crystal; space group; system; method; result
BaZnMnSe3; Cmcm; at 300 K; r²SCAN+rVV10; "lattice thermal conductivity 1.2 W m⁻¹ K⁻¹; κ_lat without phonon-isotope scattering 1.2 W m⁻¹ K⁻¹; phonon thermal conductivity for a grain size of 100 nm 1.0 W m⁻¹ K⁻¹; lattice thermal diffusivity 0.72 mm²/s; isochoric heat capacity per unit volume 1.63 MJ/(m³ K); Cv-weighted anharmonic phonon linewidth as % of frequency 4.3"
In2GeS4; Pnma; at 300 K; DFT-r2SCAN; "κL along a 1.1 W m⁻¹ K⁻¹; κph ∥ b 3.8 W m⁻¹ K⁻¹; κL along c 1.9 W m⁻¹ K⁻¹"
SeO2; P42/mbc; at 300 K; r²SCAN+rVV10; "κL along a 1.5 W m⁻¹ K⁻¹; κph ∥ b 1.5 W m⁻¹ K⁻¹; κL along c 4.3 W m⁻¹ K⁻¹"
K2CdSn; Cmcm; at 300 K; DFT-r2SCAN; "lattice thermal conductivity 0.77 W m⁻¹ K⁻¹; κ_lat without phonon-isotope scattering 0.77 W m⁻¹ K⁻¹; phonon thermal conductivity for a grain size of 100 nm 0.62 W m⁻¹ K⁻¹; lattice thermal diffusivity 0.71 mm²/s; isochoric heat capacity per unit volume 1.08 MJ/(m³ K); Cv-weighted anharmonic phonon linewidth as % of frequency 3.7"
Rb2ZnGeSe4; I-42m, tetragonal; at a temperature of 300 K; r²SCAN+rVV10; "κL along a 1.1 W m⁻¹ K⁻¹; κph ∥ b 1.1 W m⁻¹ K⁻¹; κL along c 3.3 W m⁻¹ K⁻¹"
Be2SiO4 (beryllium silicate); R-3, rhombohedral; at a temperature of 600 K; DFT-r2SCAN; "κL along a 19 W m⁻¹ K⁻¹; κph ∥ b 19 W m⁻¹ K⁻¹; κL along c 31 W m⁻¹ K⁻¹"
NiGaV3Se8; R3m, rhombohedral; at a temperature of 600 K; DFT-r2SCAN; "lattice thermal conductivity 1.4 W m⁻¹ K⁻¹; κ_lat without phonon-isotope scattering 1.4 W m⁻¹ K⁻¹; phonon thermal conductivity for a grain size of 100 nm 1.0 W m⁻¹ K⁻¹; lattice thermal diffusivity 0.71 mm²/s; isochoric heat capacity per unit volume 1.96 MJ/(m³ K); Cv-weighted anharmonic phonon linewidth as % of frequency 4.9"
HfGeO4 (hafnium germanate); I4_1/amd, tetragonal; at a temperature of 600 K; DFT-r2SCAN; "κL along a 6.0 W m⁻¹ K⁻¹; κph ∥ b 6.0 W m⁻¹ K⁻¹; κL along c 7.0 W m⁻¹ K⁻¹"
Ca2Pd3O8; C2/m; at 600 K; DFT-r2SCAN; "lattice thermal conductivity 8.3 W m⁻¹ K⁻¹; κ_lat without phonon-isotope scattering 8.4 W m⁻¹ K⁻¹; phonon thermal conductivity for a grain size of 100 nm 5.7 W m⁻¹ K⁻¹; lattice thermal diffusivity 2.8 mm²/s; isochoric heat capacity per unit volume 3.00 MJ/(m³ K); Cv-weighted anharmonic phonon linewidth as % of frequency 1.5"
perovskite neodymium scandate; -; at a temperature of 600 K; DFT-r2SCAN; "lattice thermal conductivity 2.7 W m⁻¹ K⁻¹; κ_lat without phonon-isotope scattering 2.7 W m⁻¹ K⁻¹; phonon thermal conductivity for a grain size of 100 nm 2.1 W m⁻¹ K⁻¹; lattice thermal diffusivity 0.89 mm²/s; isochoric heat capacity per unit volume 3.01 MJ/(m³ K); Cv-weighted anharmonic phonon linewidth as % of frequency 5.5"
cubic perovskite rubidium magnesium fluoride; Pm-3m, cubic; at a temperature of 300 K; DFT-r2SCAN; "lattice thermal conductivity 5.9 W m⁻¹ K⁻¹; κ_lat without phonon-isotope scattering 6.0 W m⁻¹ K⁻¹; phonon thermal conductivity for a grain size of 100 nm 4.7 W m⁻¹ K⁻¹; lattice thermal diffusivity 2.2 mm²/s; isochoric heat capacity per unit volume 2.70 MJ/(m³ K); Cv-weighted anharmonic phonon linewidth as % of frequency 2.3"
Ca2NI; P6_3/mmc, hexagonal; at a temperature of 600 K; DFT-r2SCAN; "lattice thermal conductivity 2.0 W m⁻¹ K⁻¹; κ_lat without phonon-isotope scattering 2.0 W m⁻¹ K⁻¹; phonon thermal conductivity for a grain size of 100 nm 1.7 W m⁻¹ K⁻¹; lattice thermal diffusivity 1.1 mm²/s; isochoric heat capacity per unit volume 1.78 MJ/(m³ K); Cv-weighted anharmonic phonon linewidth as % of frequency 7.8"